B3LYP-D4/C-PCM run on first transition state in the aqueous oxidation of the Si-H bond of SiH-H on an edge of a ten-atom cage cut from silicon and capped with H, as on a (100) face (a cluster model of silicon) by ClO⁻, 3 further explicit waters, etchant at 1 mol/L, multistep oxidation; at this point: Si-O forms finished: Si-H bond distance (bond to the leaving group) = 1.486 Å, magnitude of the imaginary vibrational frequency = 91 cm-1, forming Si–O bond distance = 2.277 Å, angle of the bond being formed to the leaving-group bond = 82 degrees
B3LYP-D4/C-PCM run on intermediate in the aqueous oxidation of the Si-H bond of Si(SiH3)(OH)2-H (a cluster model of silicon) by H2O2 with F⁻, 3 further explicit waters, etchant at 1 mol/L, its parts already together, multistep oxidation; at this point: adduct finished: Si-H bond distance (bond to the leaving group) = 1.483 Å
B3LYP-D4/C-PCM run on third transition state in the aqueous cleavage of the Si-H bond of SiH(NH2)2-H (a cluster model of hydrogen-rich nitride or polysilazane) by OH⁻, 3 further explicit waters, etchant at 1 mol/L, associative path; at this point: H transfer finished: Si-H bond distance (bond to the leaving group) = 3.425 Å, magnitude of the imaginary vibrational frequency = 1267 cm-1
B3LYP-D4/C-PCM run on fourth transition state in the aqueous cleavage of the Si-H bond of SiH(NH2)2-H (a cluster model of hydrogen-rich nitride or polysilazane) by water, 3 further explicit waters, in pure water, associative path; at this point: Si-O forms and 2 H transfers finished: Si-H bond distance (bond to the leaving group) = 1.494 Å, magnitude of the imaginary vibrational frequency = 152 cm-1, forming Si–O bond distance = 2.389 Å, angle of the bond being formed to the leaving-group bond = 178 degrees